First-principles data

[r2SCAN+D3(BJ)] Cd₄SeTe₃ (Pmm2): Debye characteristic temperature from elastic data = 163.5 K
[PBE+U] KSrCrO₃ (Cmce): maximum local spin moment = 2.810 Bohr magnetons